First-principles data

| Compound | Space group | System | Theory | Remark | Surface formation energy [J/m^2] |
|---|---|---|---|---|---|
| Fe3Co | P4/mmm | (201) surface | r2SCAN | - | 2.81 |
| C7H4OClF | #14 | (111) surface | r2SCAN+rVV10 | - | 0.17 |
| LiSbS | P4/nmm | (101) surface | r2SCAN | - | 0.24 |
| ZnAl2GeN4 | #31 | (110) surface | r2SCAN | - | 2.03 |
| MgGa2S4 | I-4 | (103) surface | r2SCAN+rVV10 | - | 0.81 |
| Sr2CuIn3 | Cm | (11-2) surface | r2SCAN | - | 0.68 |
| full-Heusler Sr2AuBi | - | (331) surface | r2SCAN | - | 0.54 |
| Ca2BiMnO6 | P-1 | (10-2) surface | r2SCAN | perhaps lowered by a distortion | 0.76 |